Within rev-vdW-DF2, adsorbed CF on Ir(111) is found to have a net Bader charge on the adsorbate of -0.34 e, a work function change on adsorption (one adsorbate per 1.03 nm²) of 0.06 eV and a highest harmonic wavenumber of the adsorbate of 1136 cm-1.

SiClN(CH3)2 adsorbed on Si-terminated ZrSi2(021) (axes c < a < b) was studied in rev-vdW-DF2, where its net Bader charge on the adsorbate equals -0.22 e, its work function change on adsorption (one adsorbate per 0.92 nm²) equals -0.42 eV and its highest harmonic wavenumber of the adsorbate equals 3011 cm-1.

1,2,4-triazole adsorbed on β-Si3N4(0001) with 6.0 F and 6.0 NH per nm² (associative (non-dissociative) adsorption at 0.67 nm⁻²) was studied in r²SCAN+rVV10, where its net Bader charge on the adsorbate equals 0.03 e and its vacuum level shift on adsorption equals -0.02 eV.

Rh(111) with adsorbed HfCl4 and no other surface species or termination layer (associative (non-dissociative) adsorption at 1.01 nm⁻²) was studied in r²SCAN+rVV10, where its net Bader charge on the adsorbate equals -0.13 e and its work function change on adsorption equals 0.28 eV.

Within r²SCAN+rVV10, AlCl3 on free-standing monolayer MoS2 with 1/16 of the top-layer S atoms removed (associative (non-dissociative) adsorption at 0.72 nm⁻²) is found to have a net Bader charge on the adsorbate of 0.01 e and a vacuum level shift on adsorption of 0.67 eV.

Within r²SCAN+rVV10, atomic F adsorbed on amorphous SiO2 with 2.1 OSiMe3 and 2.1 OH per nm² (θ = 0.69 nm⁻²) (remark: one small patch, and a learned potential made the glass; the surface is metastable, as it has a lower form; at best metastable, as a reacted form is lower in r2SCAN+rVV10; a bond of the surface opens) is found to have a net Bader charge on the adsorbate of -0.86 e, a vacuum level shift on adsorption of 0.20 eV and a magnitude of the adsorbate's Hirshfeld spin moment of 0.00 μB.

Within r²SCAN+rVV10, Si2H6 adsorbed on amorphous Al2O3 with 7.2 OH per nm² (coverage 0.90 per nm², intact) (remark: one small patch, and a learned potential made the glass; the surface is metastable, as it has a lower form; some Bader basins are ill defined) is found to have a net Bader charge on the adsorbate of 0.01 e.

Al(CH3)_ad on the NiAl(110) facet terminated by both Al and Ni and already bearing CH at a surface density of 6.4 nm⁻² (A = 0.94 nm²) was studied in rev-vdW-DF2 (remark: the layer has a lower arrangement that the search missed), where its net Bader charge on the adsorbate equals 1.42 e, its work function change on adsorption equals -0.19 eV and its highest harmonic wavenumber of the adsorbate equals 3015 cm-1.

Within rev-vdW-DF2, surface-bound CH3C(CH2)CH2 on silicon-terminated Mo3Si(110) is found to have a net Bader charge on the adsorbate of -0.58 e, a work function change on adsorption (one adsorbate per 1.35 nm²) of -0.48 eV and a highest harmonic wavenumber of the adsorbate of 3127 cm-1.

Within r²SCAN+rVV10, GeCl4 on the hydroxylated (-111) facet of monoclinic-phase HfO2 bearing both terminal (2.3 nm⁻²) and bridging (2.3 nm⁻²) OH (associative (non-dissociative) adsorption at 0.76 nm⁻²) (remark: at best metastable, as a reacted form is lower in r2SCAN+rVV10) is found to have a net Bader charge on the adsorbate of -0.18 e and a vacuum level shift on adsorption of 0.86 eV.

Within rev-vdW-DF2, PH2 adsorbed on CsCl-type RuSi(110) with Ru/Si termination is found to have a net Bader charge on the adsorbate of -0.06 e, a work function change on adsorption (one adsorbate per 0.97 nm²) of -0.29 eV and a highest harmonic wavenumber of the adsorbate of 2312 cm-1.

surface-bound Al(CH3)3F on aluminum-terminated RuAl(100) was studied in rev-vdW-DF2, where its net Bader charge on the adsorbate equals -1.16 e, its work function change on adsorption (one adsorbate per 1.07 nm²) equals 0.03 eV and its highest harmonic wavenumber of the adsorbate equals 3023 cm-1.